At the PBEsol ΔSCF on HSE06 geometries level, an O atom (bonded to 3 Al at 1.77 to 1.82 Å; 2.3 Å from the defect's centre; 2.8 Å into the amorphous Al2O3 from the interface) at an O vacancy (charge +1; spin moment 1 μB; 4.4 Å into the amorphous Al2O3 from the interface) in a stack of Al$_{2}$O$_{3}$ (amorphous) on Ga$_{2}$O$_{3}$(-201) (β phase) (remark: atoms' shifts narrowly missed their lab check; one small model of the interface; the glass has partly ordered; the mean of any spin-split line) shows a ΔE$_{B}$(O 1s) relative to the same atom in the defect-free system of 0.89 eV.
According to r2SCAN+rVV10, the band of the rock of CH3 bonded to C (mixed with the N-C stretch of CH2 bonded to C and N; C-C stretch of CH3 bonded to C; the 2nd highest in wavenumber of 3 such; one mode per cell) at the reacting site after the step Hf(NEtMe)4 → Hf(NEtMe)3* + NEtMe* on bare Ge(100), with buckled dimers (p(2×2)) (1.3 nm² cell) (remark: the product may have lower forms) has a relative weight of the specified vibration in the band of 25 %.
At the DD-PBE0 on HSE06 geometries level, Li$_{Al}$–Sc$_{Al}$ in 2H-AlN (charge state +1, total spin 3/2, point group approx. Cs) shows a total spin-up minus spin-down population of the Al atoms of 0.01 electrons, a total spin-up minus spin-down population of the Li atoms of 0.12 electrons, a total spin-up minus spin-down population of the N atoms of 2.87 electrons and a total spin-up minus spin-down population of the Sc atoms of 0.00 electrons.
At the LAK + Landauer transport level, Si at the Σ11 STGB (boundary plane (332), tilt axis [1-10]) in fcc Al (occupying Al lattice sites, 2.67 solutes per nm²) (remark: the same calculation in r2SCAN missed its lab check on pure metals' clean boundaries; may not be converged) shows an excess specific resistance relative to the clean boundary of -0.016 fΩ m², a RA of 0.365 fΩ m², an average electron reflection coefficient of 33.2 % and a G/A (Landauer) of 0.9096 ×10¹⁵ S/m².
According to PBEsol ΔSCF on r2SCAN+rVV10 geometries, a surface Pt atom (bonded to 9 Pt, and to C of the adsorbate; 0.3 Å above the adsorbate-free surface's top heavy atom) beside the adsorbed product of the step SiMe3* → SiMe2* + Me* (earlier: SiMe3(NMe2) dissociates at its bond to NMe2) on pristine Pt(111) (adsorbed at an areal density of 0.94/nm²) (remark: its lab check passed, but had no case like this; the program warned about the relaxation's electronic state; the product may have lower forms) has a Pt 4f7/2 core-level binding energy (CLBE, Fermi-level reference, aligned to one measured peak) of 71.43 eV and a Pt 4f7/2 CLS relative to the substrate component of 0.37 eV.
At the r²SCAN level, a normal Al-O bond in the near-interface region of Al$_{2}$O$_{3}$ on As-terminated In$_{0.5}$Ga$_{0.5}$As(001) (1.7 Å into the amorphous Al2O3 from interface 1, the upper As-terminated (001) face of In0.5Ga0.5As against Al2O3, total charge 0, reaction: Al-O + H2 → Al-H + H-O) (remark: one path at one site in one model; may include a change elsewhere in the stack; not checked against measurements) shows an initial-state energy relative to the isolated neutral site and gas-phase H$_{2}$ of 0.81 eV, an E$_{TS}$ − E(site⁰) − E(H$_{2}$, gas) of 1.78 eV and a ΔE$_{FS}$ vs. neutral site + H$_{2}$(g) of 0.23 eV.
At the rev-vdW-DF2 level, the band of the Hf-O stretch of OH bonded to two Hf (one mode per cell) at the reacting site before the step O-H* + O-MoO2Cl* → (O)2MoO2* + HCl (earlier: MoO2Cl2 binds at O-H and loses Cl as HCl) on hydroxylated m-HfO$_{2}$(-111) (2.3 terminal OH and 2.3 μ-OH per nm²) (supercell cross-section 1.3 nm²) (remark: not checked against measurements; other bonds also changed, which the equation doesn't show; less sure, as it couples to atoms that were held) shows an infrared band strength per cell for out-of-plane polarisation of 23 km/mol.
According to r²SCAN, a Zn atom (bonded to 5 O; 2.96 Å from the defect) at interstitial H (charge -1; as a hydroxyl; nearest metals Zn at 2.4 Å, Zn at 2.5 Å, Ga at 2.6 Å, Ga at 2.8 Å and Zn at 3.0 Å) in amorphous Ga-Zn oxide (Ga:Zn = 1:1) (remark: not checked against measurements; a learned potential made the glass; metals trap two of the electrons; includes a lasting rearrangement of the glass; without the cell's charged background, about 0.2 eV higher per unit of positive charge; with the core hole its sign may differ) has an initial-state Zn 1s binding energy relative to the average for zinc in the defect-free film of -0.14 eV and an initial-state Zn 1s core-level shift (CLS) from the same atom's binding energy in the pristine structure of 0.09 eV.